Simulation summary

Sn2Pd2Y (space group P4/nmm, tetragonal), (100) face, 8.8 Å film; PET-OMat-S (machine-learned potential); E_surf 0.76 J m⁻²
Cu4Ru2La3 (space group C2/m, monoclinic), (010) face, 8.4 Å film; r2SCAN+SOC (remark: doubtful: it includes the strain energy of another functional's geometry); E_surf 1.04 J m⁻²
B2 CdLu, (110) face, 12.8 Å film; r2SCAN+SOC; E_surf 1.17 J m⁻²
Hf3Sc2YN6 (space group C2/m, monoclinic), (010) face, 14.4 Å film; BEEF-vdW (remark: doubtful: it includes the strain energy of another functional's geometry); E_surf 2.92 J m⁻²